First-principles data

crystal & theory & remark & result \\
\hline
cubic HfO$_2$ (111)/hexagonal SrIn$_2$P$_2$ (0001) interface & r2SCAN+rVV10 & - & work of separation (WoS) 0.851 J/m2; shortest film–substrate distance 2.15 Å; dipole potential step across the interface -0.158 eV \\
Im-3m Fe(100) on F-43m CdTe(100) & r2SCAN+rVV10 & this method failed a lab check: work of separation & work of separation (WoS) 1.72 J/m2 \\
Pnma Sr2Ge(001) on Fddd RuGa2(010) & r2SCAN+rVV10 with HSE06 band edges & - & VBO (Sr$_2$Ge relative to RuGa$_2$) -0.488 eV; CBO (Sr$_2$Ge relative to RuGa$_2$) -0.294 eV \\
fcc Pt (111)/tetragonal Cu$_2$ZnGeSe$_4$ (103) stack, lattice match 2 & r2SCAN+rVV10 with HSE06 band edges & this method failed a lab check: a barrier's change between two metals on one substrate & n-type SBH 0.0429 eV; p-type SBH 0.752 eV \\
cubic SrPd$_2$ (110)/cubic MgAl$_2$O$_4$ (110) interface & r2SCAN+rVV10 & this method failed a lab check: work of separation & work of separation (WoS) 1.71 J/m2 \\
I-43m Li3NbO4(100) on Fd-3m Ge(100), fit 2 & r2SCAN+rVV10 & - & work of separation (WoS) 0.501 J/m2; shortest film–substrate distance 1.95 Å; dipole potential step across the interface -1.50 eV \\
tetragonal CuAlSe$_2$ (103)/tetragonal CuInSe$_2$ (103) interface & r2SCAN+rVV10 & - & work of separation (WoS) 1.50 J/m2; shortest film–substrate distance 2.40 Å; dipole potential step across the interface 0.00197 eV \\
hexagonal Zr (10$\bar{1}$0)/zircon-type YVO$_4$ (110) interface & r2SCAN+rVV10 & - & shortest film–substrate distance 2.07 Å; dipole potential step across the interface -1.03 eV \\
hexagonal LaZn$_5$ (11$\bar{2}$1)/CrB-type TaB (010) interface & r2SCAN+rVV10 & - & work of separation (WoS) 3.72 J/m2; shortest film–substrate distance 2.28 Å; CPD -0.526 eV \\
rhombohedral LaCuO$_3$ (01$\bar{1}$2)/tetragonal CoPt (001) interface & r2SCAN+rVV10 & - & work of separation (WoS) 4.71 J/m2; shortest film–substrate distance 1.85 Å; CPD 1.82 eV \\
P21212 Pd7Se4(100) on Fd-3m ZrW2(100) & r2SCAN+rVV10 & - & work of separation (WoS) 4.67 J/m2; shortest film–substrate distance 2.56 Å; CPD 1.45 eV \\
δ-NbN (100)/cubic CsBr (100) interface & r2SCAN+rVV10 & this method failed a lab check: work of separation & work of separation (WoS) 0.406 J/m2 \\
tetragonal zirconia-structured ZrO$_2$ (001) with a Sn (100) overlayer & r2SCAN+rVV10 & - & equilibrium interfacial distance d$_0$ 2.52 Å \\
I4/mmm Sr3Ti2O7(001) on F-43m GaAs(110), fit 2 & r2SCAN+rVV10 & - & work of separation (WoS) 0.717 J/m2; shortest film–substrate distance 1.90 Å; dipole potential step across the interface -3.05 eV \\
ZrNI on ZrNBr & r2SCAN+rVV10 with HSE06 band edges & - & CBO (ZrNI relative to ZrNBr) 0.232 eV \\
In0.0625Ga0.9375As/Al0.5625Ga0.4375As on GaAs(001) & HSE06 with spin–orbit coupling & - & CBO (Al$_{0.5625}$Ga$_{0.4375}$As relative to In$_{0.0625}$Ga$_{0.9375}$As) 0.409 eV; VBO (In$_{0.0625}$Ga$_{0.9375}$As relative to Al$_{0.5625}$Ga$_{0.4375}$As) 0.355 eV; calculated bandgap of In$_{0.0625}$Ga$_{0.9375}$As 1.19 eV; calculated bandgap of Al$_{0.5625}$Ga$_{0.4375}$As 1.96 eV \\
orthorhombic RuSb$_2$ (010)/cubic BaO (100) interface & r2SCAN+rVV10 & - & work of separation (WoS) 0.411 J/m2; shortest film–substrate distance 3.66 Å; dipole potential step across the interface 1.46 eV \\
tetragonal Pd$_4$S (001)/413 MAX phase AlTi$_4$N$_3$ (0001) interface & r2SCAN+rVV10 & - & work of separation (WoS) 5.12 J/m2; shortest film–substrate distance 2.53 Å; CPD -0.211 eV \\
YVO$_4$ (100) with a Bi (0001) overlayer & r2SCAN+rVV10 with HSE06 band edges & - & n-type SBH 0.331 eV \\
Fe$_3$Si contact to Ge (001) & r2SCAN with HSE06 band edges & - & n-type SBH 0.497 eV; p-type SBH 0.155 eV \\
tetragonal TiAl (110)/orthorhombic Ba$_3$P$_4$ (110) interface & r2SCAN+rVV10 & - & shortest film–substrate distance 2.40 Å; dipole potential step across the interface 1.45 eV \\
tetragonal W$_5$Si$_3$ (110)/fcc Au (110) interface & r2SCAN+rVV10 & - & work of separation (WoS) 3.31 J/m2; shortest film–substrate distance 2.49 Å; CPD -0.466 eV \\
single-layer GeS in contact with Mo (110) & r2SCAN+rVV10 & the sheet didn't stay whole & W$_{ad}$ (unrelaxed) 4.97 J/m2; monolayer–substrate separation 2.05 Å; WF of the contact 4.70 eV; shift of the vacuum level caused by the 2D overlayer -0.263 eV \\
orthorhombic AlGaN$_2$ (100) [wurtzite (11-20)]/orthorhombic Y$_3$TaO$_7$ (010) interface & r2SCAN+rVV10 with HSE06 band edges & - & VBO (AlGaN$_2$ relative to Y$_3$TaO$_7$) 0.279 eV; CBO (AlGaN$_2$ relative to Y$_3$TaO$_7$) -0.398 eV \\